## Li2BeSiO4 (010) surface (Pc)
band alignment in G0W0 (on r2SCAN's bands) results
ionisation potential of the most stable crystal face from one-shot GW: 9.19 eV
depth of the G0W0 quasiparticle conduction band edge below the vacuum level: -0.66 eV

## Lu2Fe2P2N (001) surface (C2/m)
r²SCAN results
work function: 3.93 eV

## Cu3AsSeS3 (Cm)
HSE06 with spin-orbit coupling where it matters, averaged at 300 K, over all directions results
direction-averaged hole mass from HSE06: 0.70 mₑ

## ilmenite-type CuVO3 (R-3)
DD-r2SCANH with spin-orbit coupling results
difference between the lowest direct and fundamental band gaps (E_dir − E_g) in DD-r2SCANH: 0.04 eV

## VSi (R-3m)
r²SCAN results
formation enthalpy: 0.01 eV atom⁻¹

## ScAlB3 (Cmcm)
r²SCAN results
D_calc: 3.50 g/cc
E_hull (compound itself excluded from the hull): 30 meV per atom
cohesive energy: 5.83 eV atom⁻¹
DOS at E_F: 0.21 per eV per atom

## Ca3Ru4Ga4 (I-43m)
r²SCAN results
V/N: 20.1 A^3/atom

## Hf2S3 (C2/m)
r²SCAN results
formation enthalpy: -1.76 eV atom⁻¹

## Sc2PdAl8 (P4/mmm)
r²SCAN results
D_calc: 3.64 g/cc
E_hull (compound itself excluded from the hull): 12 meV per atom
cohesive energy: 4.25 eV atom⁻¹
DOS at E_F: 0.29 per eV per atom

## BaSb2 (P2_1/m)
r2SCAN+rVV10 results
magnetization M: 0.00 μ_B/atom

## InGeTe (R-3m)
r²SCAN results
formation energy E_f of the most favorable swap defect between two different elements: 0.45 eV

## MgCdGe (11-21) surface (P-62m)
r²SCAN results
remark: on the MgGe side of (11−21), next to Cd, Ge and Mg
DFT-r2SCAN reaction barrier for H2 dissociation starting from the free molecule and clean surface: 0.645 eV
E_a(H2* dissociation, r2SCAN): 0.71 eV
r²SCAN transition state energy for dissociative chemisorption of H2: 0.65 eV
E_ads(dissociated H2, adjacent fragments, r2SCAN): -0.09 eV

## Ba2Ag2HfSe5 (C2/m)
HSE results
calculated band gap with SOC: 0.92 eV

## Ta2B (I4/m)
r²SCAN results
formation enthalpy: -0.59 eV atom⁻¹

## PdCu3Ga8 (Pm-3m), N_i center
r²SCAN results
E_b of one added N atom: -1.51 eV
excess volume of the cell with one added N atom over the pristine cell: 12.0 Å3
total magnetic moment of the cell with one extra N atom relative to the pristine cell: 0.00 Bohr magnetons

## Fe5Pd7 (C2/m), neutral V_Fe center
r²SCAN results
total magnetic moment change ΔM upon vacancy formation: -2.95 Bohr magnetons

## Ag4Mn3O8 (01-12) surface (R32)
r2SCAN+U results
surface energy γ: 1.58 J m⁻²

## Sc2TiO5 (Cmcm)
r2SCAN+U results
formation enthalpy: -3.70 eV atom⁻¹

## Nb3B2 (P4/mbm), F_i center
r²SCAN results
E_b of one added F atom: -0.53 eV
excess volume of the cell with one added F atom over the pristine cell: 9.1 Å3
total magnetic moment of the cell with one extra F atom relative to the pristine cell: 0.00 Bohr magnetons

## BiSnSe2F (P4/nmm)
r2SCAN+rVV10 results
V/N: 24.0 A^3/atom

## CuGaGeS4 (I-4)
HSE results
calculated minimum direct band gap: 2.88 eV
calculated band gap with SOC: 2.88 eV

## BiGaTe2 (R-3m)
r2SCAN+rVV10 results
D_calc: 7.32 g/cc
E_hull (compound itself excluded from the hull): 111 meV per atom
cohesive energy: 2.86 eV atom⁻¹

## ScRuSn (P-62m)
r²SCAN results
D_calc: 7.90 g/cc
E_hull (compound itself excluded from the hull): 89 meV per atom
cohesive energy: 5.07 eV atom⁻¹
DOS at E_F: 0.56 per eV per atom

## YCuSi (10-12) surface (P6_3/mmc)
RPBE results
adsorption energy of atomic hydrogen at the GGA-RPBE level: -0.851 eV